{"compound": "CdCa₂Sb₂", "space_group": "No. 62", "method": "r2SCAN meta-GGA", "bulk modulus [GPa]": 32}
{"compound": "Rh₂PdTe₆", "space_group": "No. 12", "method": "r2SCAN meta-GGA", "bulk modulus [GPa]": 49}